Simulation summary

Compound, Space group, Case, Theory, Remark, Result
the aqueous cleavage of the Si-O bond of SiF3-OSO2OH (a cluster model of SiO2 in sulfuric acid) by F⁻, -, "3 further explicit waters, etchant at 1 mol/L, associative path", ωB97M-V/C-PCM//B3LYP-D4, this method missed its lab check, "Gibbs energy of the reactant complex relative to the separated reactants (25 °C) -82.4 kJ/mol; Gibbs energy of the first transition state relative to the separated reactants (Si-F forms and H transfer, 25 °C) -73.8 kJ/mol; Gibbs energy of the first intermediate relative to the separated reactants (adduct, 25 °C) -112.0 kJ/mol; Gibbs energy of the second transition state relative to the separated reactants (Si-O forms and H transfer, 25 °C) -95.4 kJ/mol; Gibbs energy of the second intermediate relative to the separated reactants (adduct, 25 °C) -118.4 kJ/mol; Gibbs energy of the third intermediate relative to the separated reactants (adduct, 25 °C) -102.0 kJ/mol"
F-atom loss on electron ionization of gaseous NiHF (products: NiH⁺ + F + 2 e⁻), -, -, CCSD(T)//ωB97X-D3(BJ), not checked against measurements, thermochemical threshold energy at 0 K 12.97 eV
"aqueous conversion of [InF5(H2O)]²⁻ (octahedral, singlet) to [InF5]²⁻ (trigonal bipyramidal, singlet)", -, balanced by liquid water, LC-ωPBE-D3(BJ)/SMD//B3LYP-D4 with no outer waters, not checked against measurements, standard Gibbs energy change at 25 °C -1.1 kJ/mol
CH3/Si(111) at 1 ML coverage (one CH3 on every topmost Si), -, "etch step (*Si)3Si(CH3) + HF(g) → (*Si)2SiF(CH3) + *SiH (HF breaking the Si-Si back bond), 1.15 nm² cell", HSE06-D3(BJ)//r2SCAN+rVV10 with a CCSD(T) cluster correction, r2SCAN+rVV10 missed its lab check on barriers; a lower path may exist, activation barrier (from the adsorbed state) 2.66 eV; transition-state energy (relative to the separated reactants) 2.55 eV; reverse barrier 2.32 eV
beta-trisilicon tetranitride, -, "P substituting for N, on the N site with 3 Si neighbours at a mean 1.74 Å, net spin 1 μB at charge +1 and 0 μB at charge 0, in a metastable form at charge +1", HISS + one-dimensional multiphonon theory with HSE06 coupling, "one charge is never the lowest (negative U); one vibration describes it poorly; from an extrapolated curve; such values missed their lab check badly, and real capture can be far faster", direct multiphonon capture cross-section at 300 K (hole capture at charge 0) 9.2e-15 cm²
monoclinic (P21/c) HfO2, -, "clamped to the polar phase's (101) plane at -3% biaxial strain, in its own lowest orientation", DFT-r2SCAN, not checked against measurements; the monoclinic phase is strongly distorted, energy relative to the polar Pca21 film -26.6 meV per formula unit
low-density amorphous InGaZnO4 (5.53 g/cm³), -, "O atom (bonded to 2 Ga and 1 Zn; 3.96 Å from the defect) at interstitial H (charge -1; as H on metal; nearest metals Zn at 1.6 Å, In at 2.0 Å, Zn at 3.2 Å, Zn at 3.3 Å and In at 3.7 Å)", DFT-r2SCAN, "not checked against measurements; a learned potential made the glass; usually not the lowest form at this charge; without the cell's charged background, about 0.2 eV higher per unit of positive charge; with the core hole its sign may differ", initial-state O 1s binding-energy shift (relative to its element's mean in the defect-free film) -0.15 eV; initial-state O 1s binding-energy shift (relative to the same atom without the defect) -0.14 eV
ordinary Ga–O bond in the vicinity of the interface of amorphous Al2O3 on amorphous InGaZn4O7, -, "0.3 Å into the amorphous InGaZn4O7 from interface 1, total charge 0, reaction: Ga-O + H2 → Ga-H + H-O", r2SCAN + transition-state theory with a kT/h prefactor, one path at one site in one model; an end point may not be fully relaxed; not checked against measurements, log10 of the zero-point-corrected forward rate per second (at 125 °C) 0.9; log10 of the zero-point-corrected forward rate per second (at 400 °C) 6.0
clean Mo(110), -, "reaction [C4H10O3P]* + Mo(cht)(CO)3 → [C4H10O3P]Mo(cht)(CO)2* + CO (Mo(cht)(CO)3 = tricarbonyl(cycloheptatriene)molybdenum) at a full inhibitor layer of butylphosphonic acid (bound by BuPO3H2 → PC4H10O3* + ½ H2; 5.9 per nm²), less one molecule per cell,, 1.54 nm² cell, gas at 10 Pa", transition-state theory on rev-vdW-DF2//r2SCAN+rVV10, "not checked against measurements; a structure isn't fully relaxed; from a constrained structure, not a true saddle; the final products' energy is unknown; the reference layer relaxed to a lower form; with estimated vibrations", "log10 of the net rate per site in s⁻¹, ignoring competing reactions (150 °C) -57.9; log10 of the net rate per site in s⁻¹, ignoring competing reactions (250 °C) -47.7; log10 of the net rate per site in s⁻¹, ignoring competing reactions (350 °C) -40.7"
alpha-aluminium oxide, "R-3c, no. 167", "interstitial Pt, charge 0, atom: Pt with 3 O at 1.91 to 2.37 Å and 4 Al at 2.20 to 2.43 Å, part of the defect", DFT-r2SCAN, -, Bader charge of Pt (ground state) -0.53 e
gas-phase ion-pair formation e⁻ + TiEt → Ti⁺ + C2H5⁻ + e⁻, -, -, CCSD(T)//ωB97X-D3(BJ), not checked against measurements, thermochemical threshold energy at 0 K 9.07 eV
gas-phase ligand exchange SiH2Cl2 + Al(N(CH3)2)3 → SiHCl2N(CH3)2 + AlH(N(CH3)2)2, -, -, ωB97M-V//ωB97X-D3(BJ), not checked against measurements; a lower saddle may exist, "transition-state enthalpy at 298 K (relative to the separated reactants, singlet path, step 1 of 2) -7.3 kJ/mol"